DFT results

| Formula | Space group | Case | Theory | Remark | Ionization energy [eV] | measured |
|---|---|---|---|---|---|---|
| WMoTe4 | - | sheet | PW91 | - | 4.80 | - |
| scandium phosphate | I4̄, tetragonal | (100) facet, 5.7 Å thick | PBE | - | 7.75 | - |
| SnGe₂Te₃ | Cm, monoclinic | (010) facet, 8.5 Å thick | HSE06@PBE | - | 4.67 | - |
| Hf₂ZrS₆ | C2/m, monoclinic | ultrathin sheet, 2-layer stack | vdW-DF-cx | - | 6.42 | - |
| perovskite yttrium chromite | - | (100) facet, 11.2 Å thick | PBE | not the ground state | 4.06 | - |
| corundum-type rhodium(III) oxide | - | (0001) facet, 6.9 Å thick | r2SCAN | - | 5.02 | - |
| BAlN₂ | - | (112̄0) surface slab, film thickness ~9 Å, plane indexed on the ordered lattice, Sb replacing the outermost Al atoms | PBE0@PBE | - | 6.09 | - |
| zinc-blende GaN | F-43m | (110) surface, 9.6 Å film | HSE06@PBE | - | 6.65 | GaN (P63mc): ionisation energy 7.5 eV (p-type; sum of electron affinity and band gap) |